Simulation summary

clean Mo(110) surface, C atom (bonded to 3 H and C; one of 4 alike) of intact adsorbed SiH3(NiPr2), coverage 0.89 per nm²
functional: r2SCAN on r2SCAN+rVV10 geometries
remark: at best metastable, as a reacted form is lower
C Bader charge (ground state): 0.01 e
atoms-in-molecules (AIM) charge on C with the core vacancy present and its charge counted: -1.10 e
Bader electron gain ΔN of the adsorbate in response to core ionization (overestimates the transferred charge): 0.52
spread of initial-state C 1s binding-energy shifts over like sites (maximum minus minimum): 0.34 eV

NF3 on β-Si3N4(0001) with surface coverages of 6.0 NH2/nm² and 6.0 NH/nm², coverage 0.67 per nm², intact
functional: RPBE-D3//r2SCAN+rVV10
remark: not checked against measurements
adsorption energy (negative if bound): -0.15 eV

gas-phase reaction AlMe2(OPh) → AlMe2 + OPh
functional: CCSD(T)//PBE0-D3(BJ)
remark: not checked against measurements
BDE at 298 K: 429.5 kJ mol⁻¹

the aqueous cleavage of the As-O bond of As(OH)2-OAs(OH)2 (a cluster model of the native oxide of a III-V compound of As) by H3PO4, 3 further explicit waters, etchant at 1 mol/L, direct path with no adduct
functional: r2SCAN-D4/SMD//B3LYP-D4
remark: this method missed its lab check
ΔG of the reactant complex vs. separated reactants (25 °C): 19.7 kJ mol⁻¹
Gibbs energy of the transition state relative to the separated reactants (As-O forms and As-O breaks, 25 °C): 52.6 kJ/mol
relative Gibbs energy of the post-reaction complex (25 °C, separated reactants as zero): 7.9 kJ mol⁻¹